Simulation summary

single Rh adatom at an Al-substituted A-type step of Rh(111), with every second edge atom replaced by Al by transition-state theory on r2SCAN+rVV10 with PBEsol's prefactor (remark: this method missed its lab check on barriers; the slab's magnetism may be an artefact; the added element's arrangement is assumed) → step-down hop rate per path at 25 °C 0.055 s⁻¹, step-down hop rate per path at 100 °C 29 s⁻¹, step-down hop rate per path at 250 °C 38000 s⁻¹, step-down hop rate per path at 400 °C 2e+06 s⁻¹
a-SiO$_2$ with OH coverage of 4.1 nm⁻², In atom (bonded to 3 C, and to O of the surface) of intact adsorbed InMe3, coverage 0.69 per nm² by PBEsol ΔSCF on r2SCAN+rVV10 geometries (remark: its lab check passed, but had no case like this; one small patch, and a learned potential made the glass; the surface is metastable, as it has a lower form; its calibration, in a metal, may not carry over) → binding energy E$_b$ of the indium 3d5/2 level with respect to the vacuum level of the surface without adsorbates (calibrated to one measured line) 449.65 eV
solid In(C10H18NO2)2Cl (C10H18NO2 has SMILES CCOCCCN=C(C)C=C(C)[O-]), molecular crystal, space group P21/c, 4 formula units per primitive cell, hypothetical packing copied from the Ga analogue by rev-vdW-DF2 → mean In-Cl bond length 2.446 Å, mean In-O bond length 2.122 Å, mean In-N bond length 2.201 Å, shortest intermolecular d(C···H) 2.66 Å, shortest intermolecular d(Cl···H) 2.72 Å, nearest H–H distance between neighbouring molecules 2.23 Å
Cl⁺ elimination from GeCl$_3$(OH)⁺ in vacuum to yield GeCl$_2$(OH) by ωB97M-V//ωB97X-D3(BJ) (remark: not checked against measurements) → energy of dissociation at 0 K 5.63 eV
conversion of adsorbed CH$_2$CHCH$_2$ and adsorbed oxygen into adsorbed CH$_2$CHCH and adsorbed OH on Mo(110) by harmonic transition-state theory on r2SCAN+rVV10//rev-vdW-DF2 (remark: the same calculation in rev-vdW-DF2 missed its lab check on barriers) → log10 of the forward rate coefficient in s⁻¹ per surface site at 200 °C, for unit coverages of the reactants -0.9, log10 of the forward rate coefficient in s⁻¹ per surface site at 300 °C, for unit coverages of the reactants 1.5, log10 of the forward rate coefficient in s⁻¹ per surface site at 400 °C, for unit coverages of the reactants 3.3, log10 of the site-normalized backward rate constant in s⁻¹ at unit coverages, 300 °C 8.1
H interstitial in amorphous In-Ga-Zn-O (In:Ga:Zn = 2:1:3), 162-atom sample no. 1 by DFT (r2SCAN) (remark: a learned potential made the glass; not checked against measurements; the RPA puts such levels lower in energy) → thermodynamic transition level (+1/-1) below E$_C$ (most favorable site per charge state, only hydride configurations at q = -1) -1.24 eV, E$_c$ − E(+1/-1), lowest-energy site for each charge state -1.22 eV
gas-phase reaction Zn(iPr)2 + HF → Zn(iPr)F + C3H8 by ωB97M-V//PBE0-D3(BJ) (remark: not checked against measurements) → ΔrH(298 K) -125.5 kJ/mol, Gibbs free energy of reaction at 298 K and 1 bar -130 kJ/mol, Gibbs free energy of reaction at 500 K and 1 bar -134 kJ/mol, Gibbs free energy of reaction at 700 K and 1 bar -137 kJ/mol
Sr-doped layered hexagonal Zn$_{0.67}$Mg$_{0.33}$O (8.33% of cation sites, layers held flat), stress-free, one quasi-random Zn28Mg16Sr4O48 cell by DFT (LDA) (remark: the same calculation in HSE06 missed its lab check) → calculated energy gap (counting any defect levels) 1.53 eV
SiH2CH3 adsorbed on Si-terminated hexagonal MoSi2(10-11) by optB88-vdW//rev-vdW-DF2 (remark: the same calculation in rev-vdW-DF2 missed its lab check; some starts fell apart, so it may be short-lived) → formation energy relative to CH$_4$(g), SiH$_4$(g) and H$_2$(g) -0.59 eV
second transition state in the aqueous cleavage of the Ge-Si bond of Ge(OSiH3)(SiH3)2-SiH3 (a cluster model of SiGe under its native oxide) by HF2⁻, 3 further explicit waters, etchant at 1 mol/L, associative path; at this point: Ge-F forms, Ge-Si breaks and 2 H transfers by ωB97M-V/SMD//B3LYP-D4 → Ge(central)–Si(leaving) Wiberg index 0.11, central Ge atomic charge (IAO) 0.84 e, IAO partial charge of the leaving silicon atom -0.26 e, Wiberg index of the developing Ge···F bond 0.05
HfN (Fm$\bar{3}$m, cubic), in shear on (001) along [110], other stresses relaxed by DFT (r2SCAN) → stored elastic energy under 21% shear deformation 217.2 meV/atom, stored elastic energy under 24.5% shear deformation 291.0 meV/atom, stored elastic energy under 28% shear deformation 369.1 meV/atom, stored elastic energy under 31.5% shear deformation 446.4 meV/atom
WCl$_6$ on an initially clean (100) surface of TiN, coverage 0.86 per nm², intact by r2SCAN+rVV10 (remark: this method missed its lab check; at best metastable, as a reacted form is lower in r2SCAN+rVV10) → adsorbate binding energy E$_b$ (more negative = stronger binding) -4.71 eV
4H-SiC (P6$_3$mc, hexagonal), S dopant on a Si site, in its lowest form at each charge by hybrid DFT (HSE06) (remark: the same atoms are lower as another defect; not checked against measurements) → defect relaxation volume in charge state +1 at E$_F$ = E$_{VBM}$ 1.5 Å3, relaxation volume of the defect with charge +1, electron chemical potential at the CBM 1.9 Å3, strain derivative of the defect formation energy, dE_f/dε, for biaxial tension in the (001) plane, q = +1, E$_F$ at the VBM -123 meV/%, lowest slope of formation energy vs. tensile strain among defect orientations, uniaxial stress along [100], charge +1, Fermi level at the valence band maximum -81 meV/%, max ∂E$_{form}$/∂ε for [100] uniaxial stress, tension positive, maximum taken over orientations, charge state q = +1, ε$_F$ = VBM 17 meV/%
ordinary Si-Si bond close to the interface of SiO$_2$ with Si$_{0.75}$Ge$_{0.25}$(001) coherently strained to Si, 1.6 Å into the Si0.75Ge0.25 from interface 1, total charge 0, reaction: Si-Si + NH3 → Si-NH2 + H-Si by hybrid DFT (HSE06) (remark: one path at one site in one model; the bonds that change differ from those named; not checked against measurements) → E$_{TS}$ − E$_{FS}$ 1.69 eV
Al$_2$Pt (Fm$\bar{3}$m, cubic), 0.2 at.% excess Pt by PBEsol + dilute-defect thermodynamics (remark: the same calculation in r2SCAN missed its lab check on diffusion in compounds; a lower path may exist) → E$_a$,eff(V_Pt, 300 °C), formation plus migration 4.66 eV, E$_a$ = E$_f$ + E$_m$ for diffusion mediated by Al antisite-vacancy pairs at 300 °C, effective value 5.82 eV, E$_a$ = E$_f$ + E$_m$ for diffusion mediated by Pt antisite-vacancy pairs at 300 °C, effective value 4.95 eV
three-Ga-backed N dangling-bond trap near the Al$_2$SiO$_5$-on-GaN(0001) interface, 1.1 Å into the GaN from interface 2, the N face, (000-1), of GaN against Al2SiO5, total charge 0, reaction: N• + H2 → N-H + H by LC-ωPBE (remark: one path at one site in one model; the start was held apart, and is no minimum; the released atom ends up bonded, not free; not checked against measurements) → energy of reaction (final minus initial state) -1.01 eV